First-principles data

Task: estimate the a fit to the RPA's screening (on r²SCAN's bands) result for DyHfN2I (P3m1).
Answer: inverse screening length 1.34 Å⁻¹

Task: estimate the a fit to the RPA's screening (on r²SCAN's bands) result for ordered CdTe0.875Se0.125 (F-43m).
Answer: inverse screening length 1.13 Å⁻¹